Calculated properties

CsCl-type NiAl(110) / N-terminated rock-salt TaN(111) (7 atomic planes) / CsCl-type NiAl(110) junction, bottom-to-top order, 8:11:8 commensurate interface supercell (surface cells per layer), max. strain 2.4%, layer-to-layer twist of close-packed rows 8°, then 8° | r2SCAN (remark: an idealized interface; a lower structure may exist) | net charge per unit area of the bottom NiAl from Bader analysis: 6.3 e/nm² | electrons lost per unit area by the TaN (Bader analysis, negative if gained): -12.4 e/nm² | net Bader charge per area of the upper NiAl: 6.1 e/nm²